Compound  System  Method  Remark  Change in Gibbs free energy on reaction at 1 bar per gaseous species and 25 °C [eV]  Change in Gibbs free energy on reaction at 1 bar per gaseous species and 400 °C [eV]  Change in Gibbs free energy on reaction at 1 bar per gaseous species and 900 °C [eV]
Si27C18O45H54 model of porous organosilicate glass (SiCOH) with two methyls for every three silicon atoms  reaction Si-O + CH3OH → Si-OCH3 + H-O of one molecule with one Si-O bond, at one 1.61 Å bond picked as typical, with the attacked Si bonded to 4 O, and the leaving O to 2 Si at an angle of 143° to the bond  r²SCAN+rVV10  this method missed its lab check on reaction energies; the glass is a bond-switching model  0.63  1.26  2.04
low-density amorphous SiO2  reaction Si-O + HCl → Si-Cl + H-O of one molecule with one Si-O bond, at one 1.64 Å bond picked for a low product, with the attacked Si bonded to 4 O, and the leaving O to 2 Si at an angle of 134° to the bond  r²SCAN+rVV10  this method missed its lab check on reaction energies; the glass is a bond-switching model  0.29  0.84  1.54
amorphous GeSe  reaction Ge-Ge + NH3 → Ge-NH2 + H-Ge of one molecule with one Ge-Ge bond, at one 2.5 Å bond picked for a low transition state and for a low product, with the attacked Ge bonded to 3 Se and 1 Ge, and the leaving Ge to 4 Ge at angles of 82°, 107° and 112° to the bond  r²SCAN+rVV10  this method missed its lab check on reaction energies; a learned potential made the glass  0.80  1.39  2.12
La2Si2O7 in non-crystalline form  reaction Si-O + H2S → Si-SH + H-O of one molecule with one Si-O bond, at one 1.66 Å bond picked as typical, with the attacked Si bonded to 4 O, and the leaving O to 2 Si at an angle of 118° to the bond  r²SCAN+rVV10  this method missed its lab check on reaction energies; a learned potential made the glass; other bonds change too; the search is unsure in glasses with a metal  2.36  3.00  3.82
amorphous organosilicate dielectric (SiCOH) averaging 0.33 methyl groups per silicon atom (simulated as Si30C10O55H30)  reaction Si-O + H2S → Si-SH + H-O of one molecule with one Si-O bond, at one 1.62 Å bond picked as typical, with the attacked Si bonded to 4 O, and the leaving O to 2 Si at an angle of 137° to the bond  r²SCAN+rVV10  this method missed its lab check on reaction energies; the glass is a bond-switching model; the attacked bond doesn't fully break  2.13  2.77  3.59